Simulation summary

| Compound | System | Theory | Remark | Result |
|---|---|---|---|---|
| bilayer of a-ZrO2 on top of a-SiO2 | O atom (bonded to 3 Zr at 1.96 to 2.18 Å; 3.3 Å from the defect's centre; 1.5 Å into the amorphous ZrO2 from the interface) at an O vacancy (charge +1; spin moment 1 μB; 2.8 Å into the amorphous ZrO2 from the interface) in a stack | PBEsol ΔSCF on HSE06 geometries | atoms' shifts narrowly missed their lab check; one small model of the interface; includes a wider rearrangement of the stack; atoms move off their sites | O 1s ΔBE (initial-state part, ref. mean BE inside a-ZrO2 without the defect) 0.07 eV; final-state relaxation component of the oxygen 1s photoemission shift from the average line inside the amorphous ZrO2 before the defect is introduced 0.12 eV |
| (0001) face of hexagonal-phase La2O3 after hydroxylation, with OH at an areal density of 10.0 nm⁻² | O atom (bonded to C, and to 2 La of the surface) of intact adsorbed acetic acid, at a coverage of 0.83/nm² | r2SCAN ΔSCF on r2SCAN+rVV10 geometries | its lab check passed, but had no case like this; one of several forms of this termination; the surface is metastable, as it has a lower form; the substrate's O line converged slowly; at best metastable, as a reacted form is lower; a bond of the surface opens | initial-state contribution to the O 1s core-level shift relative to the substrate peak 0.84 eV |